DFT results

Ga$_8$P$_7$As (No. 146), -1% equibiaxial strain in (0001) | PBEsol | strain energy: 2.269 meV atom⁻¹ | average in-plane stress (tensile positive): -1.814 GPa
GePb4C5 (R3m) | r2SCAN+rVV10 (remark: doubtful: it includes the strain energy of another functional's geometry) | ΔH$_f$: 1.3 eV per atom
Na$_2$Pb$_2$Cl$_3$I$_3$ (No. 115), at p = 2 GPa | PBE (remark: doubtful) | lattice parameter c: 12.60 angstrom
K$_2$MnF$_5$ (No. 12) | PBE+U | total magnetic moment per atom: 0.5 μB/atom
L10 NiZn (No. 123), -1.6% equibiaxial strain in (001) | PBE | lowest optical phonon frequency at Γ (imaginary shown as negative): 204.3 cm^-1
ScCu2InO4 (P-3m1) | PBE (remark: doubtful) | harmonic mean of the directional hole effective masses: 2.555 mₑ
InGaN$_2$ (No. 156) | PBE | cell length a: 3.398 angstrom | lattice parameter c: 5.562 angstrom | density: 6.345 g cm⁻³ | average nearest-neighbour interatomic distance: 2.017 angstrom | shortest center-to-vertex distance in the Ga coordination polyhedron: 1.946 angstrom | d$_{max}$ from Ga to its first coordination shell: 2.051 angstrom
AuSiAs (F-43m) | LDA | lowest optical phonon frequency at Γ (imaginary shown as negative): 145.7 cm^-1
BaFe$_2$B$_2$O$_7$ (No. 63) | r²SCAN | total magnetic moment per atom: 0.0 μB/atom
PbSnTe$_2$ (No. 166) | PBE | density: 7.109 g cm⁻³ | average nearest-neighbour interatomic distance: 3.221 angstrom | cell length a: 4.576 angstrom | lattice parameter c: 22.45 angstrom | average Te-site bond length (6 nearest neighbors): 3.238 angstrom
wurtzite MgO (No. 186), same cell size and shape as ZnO | HSE06 | theoretical minimum direct band gap: 5.309 eV; vs lab value: unstrained MgO (NaCl type, Fm-3m): band gap 8.0 eV
Ge3Sb2S3Te3 (Cm), +1.5% biaxial strain in the (100) plane | PBE0@PBE | theoretical band gap: 1.3 eV
GeO$_2$ (No. 141) | PBEsol | density: 5.508 g cm⁻³ | average nearest-neighbour interatomic distance: 1.878 angstrom | cell length a: 3.722 angstrom | lattice parameter c: 9.106 angstrom | average Ge-site bond length (6 nearest neighbors): 1.895 angstrom; vs lab value: GeO2 (tetragonal, P42/mnm): density 6.24 g/cm³
Mn$_3$S$_2$Se (No. 119), -2.4% equibiaxial strain in (001) | PBE (remark: not the ground state) | total magnetic moment per atom: 2.5 μB/atom
SnGeO$_4$ (No. 65), +0.5% [100] uniaxial strain | AM05 (remark: without LO-TO splitting) | highest-frequency Γ mode without LO–TO splitting: 753 cm^-1
Sc$_3$In$_3$AlN$_7$ (No. 8), +1% equibiaxial strain in (001) | PBE | harmonic mean of the directional hole effective masses: 0.787 mₑ